PBEsol run on Co₂Sr₃O₄Cl₂, thin (101)-oriented layer, thickness of about 8 Å, with substitution of the outermost Co by Ni finished: workfunction = 4.27 eV
PBEsol run on PbLi₂GeCl₆ (R3) finished: electron effective mass = 1.16 m_e
PBEsol run on trirutile Ta₂NiO₆, Ga_Ni center, 1/4 substitution finished: a = 4.726 Å, unit-cell parameter c = 9.006 Å, doped-site bond distance d_avg, averaged over the 6 nearest neighbours = 2.012 Å, change in average atomic volume = 0.062 %
r²SCAN run on In4Ga4P3As5 (Pm) finished: a = 9.751 Å, b = 4.080 Å, unit-cell parameter c = 9.847 Å
r²SCAN run on Co₂TaTi (P4/mmm), v_Co[0] center, 32-site supercell finished: average DOS within approximately ±0.4 eV of the Fermi level = 0.744 states/eV per atom
SOGGA run on Al₂Nb₃C (P4₁32), Tl_Al center, 1/8 substitution finished: ΔE_sub = 1.38 eV
r²SCAN run on Al₃PtTa₂(10-10) (P6₃/mmc), t_film = 4.5 Å finished: workfunction = 4.35 eV
r2SCANh run on spinel Mg₂SiO₄, Sb_Mg center, 1/16 substitution finished: computed energy gap between occupied and unoccupied states = 1.921 eV, total spin moment m_s of the cell = 1 μ_B, highest spin moment of any atom = 0.193 μ_B
PBEsol run on IrMn₃TiHf₃ (Pmmm) finished: average DOS within approximately ±0.4 eV of the Fermi level = 0.902 states/eV per atom, near-E_F spin polarization = -34.70 %, G_VRH = 80.13 GPa, aggregate Young's modulus Y (VRH) = 210.6 GPa, highest Γ-point phonon frequency of the simulation cell = 258.4 1/cm, highest spin moment of any atom = 0.590 μ_B
r2SCAN+D3(BJ)-ATM run on Rb₃PoH (R-3m), Rbᵢ[0] center, 35-site supercell, all Δμ = 0 relative to the elemental phases (remark: doubtful: it includes the strain energy of another functional's geometry) finished: formation energy = 2.33 eV
r2SCAN+rVV10 run on AgCuAl4 (P3m1), (11-20) surface, 7.1 Å film (remark: doubtful) finished: workfunction = 4.18 eV
r²SCAN run on K2NaCrH6 (Fm-3m), (110) surface, 8.5 Å film finished: magnetization M = 0.30 μ_B/atom
PBEsol run on AgAuYMg (F-43m) finished: ΔH_f = -0.57 eV per atom
PET-OMat-S (machine-learned potential) run on orthorhombic Cu₂GeSe₃ (Imm2), Au_Ge center, 1/5 substitution finished: ΔE_sub = 0.92 eV
optB88-vdW run on Sn₄La₁₀O₃ (I4/mmm), v_La[0] center (site 3 of 4), 34-site supercell, all Δμ = 0 relative to the elemental phases (remark: doubtful: it includes the strain energy of another functional's geometry) finished: formation energy = 2.56 eV
r2SCAN+D4+SOC run on InAu₂La(10-10) (P6₃/mmc), t_film = 12.5 Å finished: average DOS within approximately ±0.2 eV of the Fermi level = 0.597 states/eV per atom